Compound & Space group & Theory & Average Bader charge of La [e] & Average Bader charge of Ni [e] & Average Bader charge of Zn [e] \\
\hline
LaNi2Zn & R-3m & DFT (r2SCAN) & 1.36 & -0.62 & -0.12 \\